{"compound": "PbSiS3", "space_group": "R3c", "system": "-1% uniaxial strain along [0001]", "method": "GGA-PBEsol", "ΔE vs. the undeformed cell [meV atom⁻¹]": 0.113, "tension-positive uniaxial stress [GPa]": -0.120}
{"compound": "Mo", "space_group": "Fm-3m", "method": "CHGNet 0.3.0 (machine-learned potential)", "remark": "doubtful: the cell is unstable against strain in DFT", "elastic modulus C11 [GPa]": 164.8, "elastic modulus C12 [GPa]": 234.9, "elastic modulus C44 [GPa]": 9.36}
{"compound": "AlGaO₃", "space_group": "#148", "system": "(0001) in-plane biaxial strain of +3%", "method": "GLLB-SC", "electron band mass [m₀]": 0.35}
{"compound": "KMo₂AgC₂", "space_group": "#187", "system": "+0.75% [0001] uniaxial strain", "method": "SevenNet-l3i5 (machine-learned potential)", "cell volume per atom [Å3/atom]": 16.3}
{"compound": "PdSn₄", "space_group": "#68", "system": "-1.5% [001] uniaxial strain, lateral dimensions fixed", "method": "r²SCAN", "N(E) within ~0.2 eV of E_F [states/eV per atom]": 0.344, "ΔE vs. the undeformed cell [meV atom⁻¹]": 1.968, "tension-positive uniaxial stress [GPa]": -1.632}
{"compound": "BaCuV₂F₁₁", "space_group": "#87", "method": "PBE+U", "cell volume per atom [Å3/atom]": 12.2}
{"compound": "PdWS₂Se₂", "space_group": "#10", "method": "LDA", "formation energy [eV atom⁻¹]": -0.43}
{"compound": "Sn₃Ge₃N₈", "space_group": "#166", "system": "under biaxial strain of +2.25% in the (0001) plane, other dimensions fixed", "method": "GGA-PBEsol", "electron band mass [m₀]": 0.09}
{"compound": "NbPtS₄", "space_group": "#12", "system": "under 3 GPa pressure", "method": "PBE+D3(BJ)", "cell volume per atom [Å3/atom]": 18.6}
{"compound": "Mg₂GeO₂S₂", "space_group": "#8", "system": "(001) in-plane biaxial strain of +1.2%", "method": "GGA-PBEsol", "cell volume per atom [Å3/atom]": 15.4}
{"compound": "SnZrSe₃", "space_group": "#160", "method": "GGA-PBEsol", "cell volume per atom [Å3/atom]": 29.3}
{"compound": "BiInSe₃", "system": "free-standing 2D crystal, uniaxial strain of +3.6% in the sheet plane, transverse to the shortest primitive vector", "method": "r²SCAN", "calculated lowest direct bandgap [eV]": 1.093}
{"compound": "ZnO", "system": "sheet", "method": "LDA", "mean nearest-neighbour (NN) spacing [Å]": 1.972, "geometric thickness (center to center of the outermost atoms) [Å]": 0.000, "lattice parameter a [Å]": 2.789, "mean distance d_avg of the 4 nearest atoms from the Zn site [Å]": 1.972}
{"compound": "SnMoO₅", "space_group": "#6", "method": "HSE06@PBE", "calculated bandgap [eV]": 2.31}
{"compound": "hexagonal Li3P", "space_group": "P63/mmc", "method": "HSE06@PBE", "calculated bandgap [eV]": 1.33}
{"compound": "Ga₄Se₃S", "space_group": "#156", "method": "r2SCAN+rVV10", "electron band mass [m₀]": 0.23}